1. Si0.5Ge0.5(100)-(2×1):H, one H per dimer atom, with an added O areal density of 6.5 nm⁻², recoil ejection of SiHO2 from the surface, kick along the outward normal to the group SiHO2 as a whole with ligands that it shared with its neighbours, which has 1 Si-O, 1 O-Ge and 1 O-Si bonds to the surface and whose Si lies 1.21 Å below the highest atom, 1.22 nm² cell at 0 K, one trajectory after a recoil of 16.16 eV: r2SCAN molecular dynamics force pulling the SiHO2 back (at 7.74 fs) 8.83 eV/Å, force pulling the SiHO2 back (at 16.42 fs) 7.01 eV/Å, force pulling the SiHO2 back (at 26.92 fs) 3.75 eV/Å, force pulling the SiHO2 back (at 38.92 fs) 2.29 eV/Å, force pulling the SiHO2 back (at 52.79 fs) 1.69 eV/Å, force pulling the SiHO2 back (at 68.34 fs) 1.30 eV/Å